Simulation summary

PdAgAl2 (Fm-3m) by r2SCAN => formation energy -0.45 eV per atom
GaPuF6 (R-3m) by r2SCAN => formation energy -3.46 eV per atom
TaMoPt2 (Pmm2, orthorhombic) by r2SCAN => formation energy -0.53 eV per atom
RaSb2Cl12 (P1, triclinic) by r2SCAN+rVV10 => formation energy -1.34 eV per atom
Cs2PuO4 (I4/mmm) by r2SCAN+U => formation energy -2.44 eV per atom
Ca2VIr3 (P6_3/mmc, hexagonal) by r2SCAN => formation energy -0.54 eV per atom
HfZrTiNb (P4mm, tetragonal) by r2SCAN => formation energy 0.09 eV per atom
SrMn3Cr4O12 (Im-3) by r2SCAN+U => formation energy -2.34 eV per atom
LaInCl4 (Pnma, orthorhombic) by r2SCAN+rVV10 => formation energy -2.25 eV per atom
Yb3AuO6 (P-1, triclinic) by r2SCAN => formation energy -2.68 eV per atom
NaClO4 (Pnma, orthorhombic) by r2SCAN => formation energy -0.64 eV per atom; vs experiment: NaClO4 (Cmcm): formation enthalpy -386 kJ/mol (298 K)
SrYIn4O8 (R3m) by r2SCAN => formation energy -2.24 eV per atom